{"formula": "SrS2O", "sg": "Aea2, #41", "xc": "LAK", "conduction-band effective mass [m0]": 0.96}
{"formula": "Pb3TeO4I2", "sg": "Amm2, #38", "xc": "DFT-PBEsol", "conduction-band effective mass [m0]": 0.36}
{"formula": "SrSnS3", "sg": "R-3, #148", "xc": "DFT-PBEsol", "conduction-band effective mass [m0]": 0.28}
{"formula": "BaSrTi2O6", "sg": "R3m", "xc": "DFT-HSE06", "conduction-band effective mass [m0]": 0.93}
{"formula": "SrPb3Ge2Se8", "sg": "C2, #5", "xc": "DFT-r2SCAN", "conduction-band effective mass [m0]": 0.68}
{"formula": "Pb3Zr2SnO9", "sg": "Cm, #8", "xc": "DFT-PBEsol", "conduction-band effective mass [m0]": 0.36}
{"formula": "Re2SSe3", "sg": "P-1", "xc": "r²SCAN+D3(BJ)", "conduction-band effective mass [m0]": 0.77}
{"formula": "Zr5GeN8", "sg": "I-4, #82", "xc": "DFT-r2SCAN", "conduction-band effective mass [m0]": 0.57}
{"formula": "Nb3VO10", "sg": "Pm, #6", "xc": "MS1", "remark": "doubtful", "conduction-band effective mass [m0]": 1.28}
{"formula": "K2Au4AsPSe8", "sg": "P222, #16", "xc": "PBEsol+D3", "remark": "doubtful", "conduction-band effective mass [m0]": 0.58}
{"formula": "Sr2HfZrO6", "sg": "I4/m, #87", "xc": "DFT-r2SCAN", "conduction-band effective mass [m0]": 0.66}
{"formula": "BiAsSe3", "sg": "R3m, #160", "xc": "mBEEF", "conduction-band effective mass [m0]": 0.23}
{"formula": "AgHg2AlS4", "sg": "Ama2, #40", "xc": "DFT-HSE06", "conduction-band effective mass [m0]": 0.17}
{"formula": "CsNaTlSb", "sg": "R3m, #160", "xc": "DFT-r2SCAN", "remark": "doubtful", "conduction-band effective mass [m0]": 0.35}
{"formula": "Na2ReI6", "sg": "P-31m, #162", "xc": "rVV10", "remark": "not the ground state; doubtful", "conduction-band effective mass [m0]": 0.96}
{"formula": "Ca2ScAgTe4", "sg": "P2/m, #10", "xc": "DFT-r2SCAN", "remark": "doubtful", "conduction-band effective mass [m0]": 0.48}
{"formula": "demicheleite-(Cl) (BiSCl)", "xc": "rev-vdW-DF2", "conduction-band effective mass [m0]": 0.76}
{"formula": "Ca2MnO4", "sg": "Pbam", "xc": "r²SCAN+rVV10", "conduction-band effective mass [m0]": 1.23}
{"formula": "SnTeS4", "sg": "C2/m, #12", "case": "isolated sheet, N = 3 layers", "xc": "r²SCAN+D3(BJ)", "remark": "doubtful", "conduction-band effective mass [m0]": 0.41}
{"formula": "massicot (PbO)", "xc": "HSE06+D3", "conduction-band effective mass [m0]": 0.39}
{"formula": "CdAt2", "sg": "C2/m, #12", "xc": "DFT (LDA)", "conduction-band effective mass [m0]": 0.10}
{"formula": "NaLiInGaS4", "sg": "I-4", "xc": "DFT-HSE06", "conduction-band effective mass [m0]": 0.32}
{"formula": "Sc2Si2O7", "sg": "P2_1/c, #14", "xc": "DFT-PBEsol", "remark": "doubtful", "conduction-band effective mass [m0]": 3.16}
{"formula": "Sr5Nb4O15", "sg": "P-3m1", "xc": "N12", "conduction-band effective mass [m0]": 0.83}